DFT results

Task: estimate the rev-vdW-DF2 result for P on S's site beside a vacancy of S in the same plane in free-standing monolayer 2H-WS2.
Answer: most stable charge state for E_F at midgap -1 e

Q: What does ωB97M-V//ωB97X-D3(BJ) give for the gas-phase dissociative ionization e⁻ + Ta(NtBu)F3 → TaF3 + NtBu⁺ (rearranged) + 2 e⁻ (remark: not checked against measurements)?
A: The thermochemical threshold at 0 K is 11.71 eV.